DFT (PBEsol) gives a dilute As impurity in hexagonal HfVB$_4$ (hafnium vanadium boride) (P6/mmm) an enthalpy of solution of As substituting for Hf of 3.39 eV, a ΔH$_{sol}$(As on Hf site) at saturation of 3.79 eV and a change in supercell volume on replacing one hafnium atom with arsenic of 1.4 Å³.